crystal  space group  functional  remark  net magnetic moment μ [μB per atom]
PbTiF6  R-3  r2SCAN meta-GGA  -  0.00
MgPtGe  Pnma  r2SCAN meta-GGA  -  0.00
ThTcRuP₂  P4/nmm  r2SCAN meta-GGA  -  0.00
MAB phase Mo2AlB2  Cmmm  r2SCAN+rVV10  -  0.00
BaAc₂Pd₂Pt  Cmcm  r2SCAN+rVV10  -  0.00
ScTiN₂  R3̄m  r2SCAN meta-GGA  -  0.00
KAs₂F₇  P2₁/c  r2SCAN+rVV10  -  0.00
LaTeCl  Pmmn  r2SCAN+rVV10  -  0.00
BaCd₂Sb₂  P3̄m1  r2SCAN+rVV10  -  0.00
NdNiRuP₂  P4/nmm  r2SCAN meta-GGA  4f moments left out  0.00
V9Pt  P4/mmm  DFT (PBE)  -  0.00
Ba₄Pd₁₁Cd₂  R3̄m  r2SCAN meta-GGA  -  0.00
Sr2CoVO6  Fm-3m  r2SCAN+U  -  0.00
NbAsSeS  R3̄m  r2SCAN meta-GGA  the magnetic order is undecided  0.20
ScOs₃B₄  Cmcm  r2SCAN meta-GGA  -  0.00
Ti5Sn3C3  P3m1  r2SCAN meta-GGA  the magnetic order is undecided  0.03
Zr₂PTe₂  R3̄m  vdW-DF3-opt2  -  0.00
Ca₃Pb₂Bi₂O₁₂  P1  r2SCAN+rVV10  -  0.00
Ga₂SeS  R3m  HSE06+D3  -  0.00
TbRhTl  P6̄2m  r2SCAN meta-GGA  4f moments left out  0.00
Mg₃Ti₂O₅  R3̄m  r2SCAN meta-GGA  -  0.00
Pb2Cd(PO4)2  C2/c  r2SCAN+rVV10  -  0.00
LaIrCu₄  Cmmm  r2SCAN meta-GGA  -  0.00
CuCdI₃  P3m1  optB86b-vdW  -  0.00
BaTeO₃  P2₁/m  r2SCAN+rVV10  -  0.00
PrCoSi₂  Cmcm  r2SCAN meta-GGA  4f moments left out  0.00
I-Cu₂WSe₄  -  vdW-DF-cx  -  0.00
TlAc₂I₂  P3̄m1  vdW-DF-cx  -  0.00
Gd₂(CN₂)₃  C2/m  r2SCAN meta-GGA  -  0.00
LaCo₂B₂  I4/mmm  r2SCAN meta-GGA  -  0.00
Bi₂O₂Te  I4/mmm  r2SCAN meta-GGA  -  0.00
CsIr₂P₂  I4/mmm  r2SCAN+rVV10  -  0.00